Relaxed structures from a DFT study of these cases:
- the reaction Mn* + Cl* + Hacnac(g) → Mn(acnac)* + HCl(g) (acnac = 4-iminopent-2-en-2-olate) at a top Mn atom (originally bonded to 5 Cl) on MnCl2(10-14)
- the reaction Mn(acnac)* + Cl* → Mn vacancy + MnCl(acnac)(g) (acnac = 4-iminopent-2-en-2-olate) at a top Mn atom (originally bonded to 5 Cl) on MnCl2(10-14)
- the reaction Mn* + 2 Cl* → Mn vacancy + MnCl2(g) at a top Mn atom (originally bonded to 5 Cl) on MnCl2(10-14)
- the reaction Mn* + 2 Cl* + Hacnac(g) → Mn vacancy + MnCl(acnac)(g) + HCl(g) (acnac = 4-iminopent-2-en-2-olate) at a top Mn atom (originally bonded to 5 Cl) on MnCl2(10-14)
- the etch reaction MnCl2(s) + Hacnac(g) → MnCl(acnac)(g) + HCl(g) (acnac = 4-iminopent-2-en-2-olate) of bulk MnCl2 (R-3m)
- a top Mn atom (originally bonded to 5 Cl) carrying 1 acnac (the surface has 1 Cl fewer; acnac = 4-iminopent-2-en-2-olate) on MnCl2(10-14)

They can include metastable forms and reference structures, such as a clean host or a free molecule. Learned potentials proposed many of the starting structures, and made any amorphous part.

A slab (C5Cl47H8Mn24NO, net moment 120 μB), relaxed in r2SCAN+rVV10 with the first 18 atoms held:
86
Lattice="13.1473 0 0 5.2802 12.0403 0 0 0 27.5" pbc="T T F"
Cl 13.055 0.14 6
Cl 2.979 2.147 6
Cl 6.051 4.154 6
Cl 9.121 6.161 6
Cl 12.193 8.168 6
Cl 15.264 10.174 6
Cl 8.175 0.903 6.336
Cl 11.246 2.909 6.336
Cl 14.317 4.916 6.336
Cl 4.241 6.923 6.336
Cl 7.312 8.93 6.336
Cl 10.383 10.937 6.336
Mn 10.707 0.38 6.488
Mn 13.779 2.386 6.488
Mn 3.703 4.393 6.488
Mn 6.774 6.4 6.488
Mn 9.845 8.407 6.488
Mn 12.916 10.414 6.488
Mn 8.012 1.152 8.835
Mn 11.097 3.134 8.835
Mn 14.168 5.139 8.83
Cl 11.685 5.586 8.846
Mn 4.093 7.151 8.832
Mn 7.151 9.174 8.825
Mn 10.228 11.181 8.84
Cl 10.528 0.66 8.927
Cl 5.528 1.582 8.922
Cl 13.603 2.657 8.93
Cl 8.626 3.588 8.887
Cl 3.517 4.658 8.93
Cl 6.588 6.677 8.918
Cl 14.762 7.585 8.87
Cl 9.657 8.693 8.92
Cl 4.673 9.607 8.89
Cl 12.735 10.706 8.922
Cl 7.749 11.62 8.911
Cl 9.106 6.175 11.332
Cl 12.199 8.2 11.321
Cl 13.061 0.145 11.44
Cl 7.972 1.235 11.392
Cl 11.047 3.263 11.407
Cl 6.063 4.154 11.356
Cl 14.076 5.239 11.388
Mn 11.607 5.723 11.382
Cl 4.021 7.239 11.39
Mn 14.7 7.669 11.426
Cl 7.089 9.222 11.371
Cl 15.264 10.156 11.354
Cl 10.199 11.254 11.403
Mn 5.466 1.671 11.507
Mn 8.556 3.671 11.456
Mn 4.63 9.692 11.455
Mn 7.709 11.683 11.469
Cl 2.969 2.087 11.629
Mn 11.991 8.485 13.748
Mn 5.791 4.407 13.781
Mn 8.898 6.458 13.76
Mn 15.115 10.386 13.786
Mn 12.993 0.323 13.896
Cl 8.469 3.952 13.941
Cl 11.483 5.988 13.887
Cl 14.53 7.894 13.925
Cl 7.554 11.638 13.938
Cl 5.541 1.903 13.994
Cl 4.463 9.829 13.964
Mn 2.842 2.164 14.222
Cl 3.442 4.593 14.177
Cl 10.601 0.584 14.255
Cl 6.551 6.633 14.316
Cl 9.647 8.686 14.302
Cl 12.772 10.682 14.334
O 13.862 2.037 14.713
H 11.675 3.351 14.694
C 13.431 2.739 15.749
C 12.004 3.18 15.716
H 11.363 2.402 16.137
N 3.128 1.966 16.27
H 11.863 4.089 16.3
H 4.02 1.672 16.654
C 14.199 3.019 16.851
C 2.367 2.551 17.149
H 13.714 3.596 17.628
C 2.848 2.781 18.553
H 3.825 2.331 18.721
H 2.92 3.855 18.74
H 2.137 2.377 19.276

A slab (C5Cl47H8Mn24NO, net moment 120 μB), relaxed in r2SCAN+rVV10 with the first 18 atoms held:
86
Lattice="13.1473 0 0 5.2802 12.0403 0 0 0 27.5" pbc="T T F"
Cl 13.055 0.14 6
Cl 2.979 2.147 6
Cl 6.051 4.154 6
Cl 9.121 6.161 6
Cl 12.193 8.168 6
Cl 15.264 10.174 6
Cl 8.175 0.903 6.336
Cl 11.246 2.909 6.336
Cl 14.317 4.916 6.336
Cl 4.241 6.923 6.336
Cl 7.312 8.93 6.336
Cl 10.383 10.937 6.336
Mn 10.707 0.38 6.488
Mn 13.779 2.386 6.488
Mn 3.703 4.393 6.488
Mn 6.774 6.4 6.488
Mn 9.845 8.407 6.488
Mn 12.916 10.414 6.488
Mn 8.026 1.13 8.832
Mn 11.097 3.13 8.831
Cl 8.615 3.58 8.847
Mn 14.163 5.145 8.831
Mn 4.084 7.167 8.825
Mn 7.159 9.178 8.836
Mn 10.216 11.181 8.84
Cl 10.532 0.65 8.931
Cl 5.552 1.578 8.886
Cl 13.592 2.651 8.929
Cl 3.514 4.672 8.919
Cl 11.686 5.578 8.869
Cl 6.591 6.69 8.919
Cl 14.752 7.598 8.885
Cl 9.663 8.695 8.919
Cl 4.681 9.614 8.911
Cl 12.734 10.697 8.928
Cl 7.735 11.618 8.926
Cl 6.04 4.169 11.329
Cl 9.129 6.193 11.32
Cl 7.971 1.257 11.405
Cl 2.987 2.143 11.36
Cl 11.009 3.234 11.389
Mn 8.54 3.716 11.383
Cl 14.1 5.229 11.39
Mn 11.633 5.664 11.427
Cl 4.018 7.215 11.37
Cl 12.2 8.152 11.354
Cl 7.128 9.244 11.403
Cl 15.267 10.173 11.441
Cl 10.184 11.271 11.395
Mn 5.481 1.665 11.459
Mn 14.706 7.681 11.45
Mn 4.644 9.674 11.472
Mn 7.671 11.7 11.513
Cl 13.043 0.08 11.635
Mn 8.928 6.48 13.747
Mn 2.723 2.409 13.787
Mn 5.829 4.448 13.759
Mn 12.046 8.38 13.789
Cl 5.395 1.946 13.944
Cl 8.416 3.978 13.885
Cl 11.462 5.887 13.928
Cl 4.481 9.627 13.939
Mn 15.207 10.355 13.9
Cl 14.546 7.822 13.957
Cl 7.755 11.936 13.995
Mn 12.923 0.152 14.224
Cl 13.522 2.582 14.191
Cl 3.487 4.639 14.312
Cl 6.582 6.673 14.303
Cl 9.703 8.681 14.325
Cl 12.818 10.614 14.28
O 10.796 0.031 14.715
H 8.613 1.341 14.703
C 8.945 1.18 15.726
C 10.368 0.724 15.758
H 8.298 0.415 16.162
H 8.817 2.098 16.297
N 5.343 11.976 16.274
H 6.234 11.674 16.656
C 11.136 0.988 16.865
C 12.447 0.508 17.16
H 10.652 1.557 17.647
C 12.922 0.709 18.571
H 0.747 0.246 18.736
H 13.004 1.778 18.779
H 12.204 0.297 19.282

A slab (C5Cl47H8Mn24NO, net moment 120 μB), relaxed in r2SCAN+rVV10 with the first 18 atoms held:
86
Lattice="13.1473 0 0 5.2802 12.0403 0 0 0 27.5" pbc="T T F"
Cl 13.055 0.14 6
Cl 2.979 2.147 6
Cl 6.051 4.154 6
Cl 9.121 6.161 6
Cl 12.193 8.168 6
Cl 15.264 10.174 6
Cl 8.175 0.903 6.336
Cl 11.246 2.909 6.336
Cl 14.317 4.916 6.336
Cl 4.241 6.923 6.336
Cl 7.312 8.93 6.336
Cl 10.383 10.937 6.336
Mn 10.707 0.38 6.488
Mn 13.779 2.386 6.488
Mn 3.703 4.393 6.488
Mn 6.774 6.4 6.488
Mn 9.845 8.407 6.488
Mn 12.916 10.414 6.488
Mn 8.028 1.127 8.83
Mn 11.105 3.127 8.829
Mn 14.177 5.138 8.833
Cl 11.692 5.584 8.848
Mn 4.086 7.172 8.841
Mn 7.147 9.169 8.84
Mn 10.228 11.174 8.826
Cl 10.541 0.653 8.93
Cl 5.55 1.577 8.884
Cl 13.605 2.656 8.932
Cl 8.63 3.573 8.88
Cl 3.521 4.671 8.928
Cl 6.582 6.68 8.922
Cl 14.751 7.583 8.894
Cl 9.656 8.687 8.92
Cl 4.679 9.616 8.93
Cl 12.742 10.69 8.918
Cl 7.749 11.609 8.912
Cl 9.086 6.165 11.325
Cl 12.185 8.188 11.338
Cl 7.98 1.228 11.387
Mn 5.489 1.648 11.448
Cl 2.988 2.141 11.424
Cl 11.047 3.262 11.393
Mn 8.56 3.664 11.44
Cl 6.058 4.137 11.36
Cl 14.069 5.239 11.411
Mn 11.585 5.731 11.373
Cl 4.016 7.245 11.401
Cl 7.099 9.234 11.408
Cl 15.255 10.169 11.373
Cl 10.207 11.249 11.368
Mn 14.702 7.695 11.459
Mn 4.625 9.722 11.522
Mn 7.705 11.679 11.481
Cl 13.108 0.142 11.588
H 13.425 3.128 13.736
Mn 5.901 4.365 13.797
Mn 8.896 6.45 13.756
Mn 12.009 8.468 13.771
Mn 15.119 10.488 13.811
Mn 2.845 2.225 13.887
Cl 8.438 3.912 13.939
Cl 11.421 5.906 13.878
Cl 14.485 7.868 13.948
Cl 7.821 11.831 13.947
Cl 5.449 1.855 13.954
Cl 4.385 9.808 13.989
Mn 12.98 0.388 14.145
Cl 10.54 0.698 14.244
Cl 3.543 4.526 14.296
Cl 6.562 6.631 14.307
Cl 9.669 8.662 14.322
Cl 12.766 10.684 14.323
N 13.799 2.415 14.362
H 13.969 4.98 14.908
C 13.986 2.935 15.6
C 13.799 4.403 15.815
O 0.327 0.04 16.075
H 12.765 4.569 16.133
H 14.455 4.773 16.602
C 1.2 2.158 16.704
C 0.923 0.786 16.9
H 1.544 2.701 17.575
H 7.238 11.351 18.011
C 1.291 0.153 18.21
H 5.673 11.783 18.675
H 1.776 0.846 18.893

A molecule (C5ClH8MnNO, net moment 5 μB), relaxed in r2SCAN+rVV10:
17
C5ClH8MnNO
Mn -1.736 1.686 -1.019
Cl -3.143 3.085 -1.981
O -1.495 0.974 0.799
C -0.609 0.141 1.212
C -0.694 -0.206 2.669
C 0.381 -0.429 0.42
C 0.591 -0.201 -0.956
C 1.736 -0.939 -1.592
N -0.15 0.607 -1.692
H -0.588 0.705 3.26
H -1.686 -0.607 2.883
H 0.063 -0.926 2.973
H 1.062 -1.116 0.903
H 1.598 -2.016 -1.482
H 1.831 -0.704 -2.651
H 2.672 -0.685 -1.092
H 0.166 0.63 -2.654
